Computed values

Rb2VCl6 (I4/mmm)
functional: PBE
formation energy per atom: -1.60 eV per atom